amorphous phase of InGaZnO4 (270 K/ps quench), H atom (neighbours Zn at 1.67 Å (which has 4 O), Zn at 1.71 Å (4 O); nearest O at 2.46 and 2.60 Å) at interstitial H (charge -1; as H on metal; nearest metals Zn at 1.7 Å, Zn at 1.7 Å, Zn at 2.4 Å, Zn at 2.5 Å and Zn at 3.0 Å) | LAK on r2SCAN geometries (remark: such values missed their lab check, which had only other elements; a learned potential made the glass; usually not the lowest form at this charge; the sign means little, as η is near 1) | quadrupole coupling C_Q of ²H: -0.037 MHz | field-gradient asymmetry η: 0.92